| Compound | System | Theory | Remark | O 1s BE (vs. E_vac of the adsorbate-free surface, one-point calibration to experiment) [eV] | O 1s relative binding energy (substrate line set to zero) [eV] |
|---|---|---|---|---|---|
| α-cristobalite SiO2(101) with 4.9 single silanols per nm² | O atom (in H5O3Si2; bonded to 2 O) of the adsorbed product of the step O-SiH2(SiH3)* + O3 → O-SiH(SiH3)(OOOH)* (earlier: Si3H8 binds at O-H and loses SiH3 as SiH4), coverage 0.61 per nm² | PBEsol ΔSCF on r²SCAN+rVV10 geometries | its lab check passed, but had no case like this; the product may have lower forms; less sure, as electrons probably drifted into a level that the hole pulls down | 540.41 | 2.47 |
| aminated (001) surface of monoclinic HfO2 with 3.8 bridging NH2 and 3.8 bridging OH groups per nm² | surface O atom (bonded to 2 Hf, and to Si of the adsorbate; accepting an H bond from O; 0.3 Å below the adsorbate-free surface's top heavy atom) beside intact adsorbed SiF4, surface concentration Γ = 0.95 nm⁻² | HSE06 ΔSCF on r²SCAN+rVV10 geometries | its lab check passed, but had no case like this; the surface is metastable, as it has a lower form | 535.78 | 1.09 |
| hydroxylated monoclinic ZrO2(-111), with 4.5 bridging OH per nm² | surface O atom (bonded to 3 Zr, and to Al of the adsorbate; 0.9 Å below the adsorbate-free surface's top heavy atom) beside the adsorbed product of the step O-H* + AlMe2Cl → O-AlMeCl* + CH4, coverage 0.75 per nm² | HSE06 ΔSCF on r²SCAN+rVV10 geometries | its lab check passed, but had no case like this; the product may have lower forms | 534.94 | 0.30 |
| hydroxylated wurtzite ZnO(10-10) (OH_t 3.0 nm⁻², OH_br 3.0 nm⁻², H2O 3.0 nm⁻²) | surface O atom (bonded to H and Zn, and to Zr of the adsorbate; donating an H bond to O; level with the adsorbate-free surface's top heavy atom) beside the adsorbed product of the step O-H* + Zr(NMe2)4 → O-Zr(NMe2)3* + HNMe2, surface concentration Γ = 0.75 nm⁻² | HSE06 ΔSCF on r²SCAN+rVV10 geometries | its lab check passed, but had no case like this; the product may have lower forms | 535.49 | 0.54 |